DFT results

HSE predicts that trigonal Rb₃Na₂RhF₉ (P3̄m1) has a calculated smallest valence-to-conduction band separation at the same k-point of 1.67 eV.
r²SCAN gives orthorhombic Li₄GeSe₄ (Cmcm) a formation energy from the elements of -1.06 eV per atom.
r2SCAN+rVV10 predicts that Y8As3PTe4 (R-3m) has a G-modulus of 48.3 GPa, a tensile modulus of 120 GPa, a Poisson coefficient of 0.24, a mass per unit volume of 5.81 g/cc, a bulk modulus B of 75.6 GPa and a universal anisotropy index A^U of 0.91.
r2SCAN+rVV10 predicts that monoclinic NiPt₂Se₆ (C2/m) has a reflectivity (450 nm) of 49 %, a reflectivity (550 nm) of 45 %, a reflectivity (633 nm) of 46 % and a reflectivity (650 nm) of 46 %.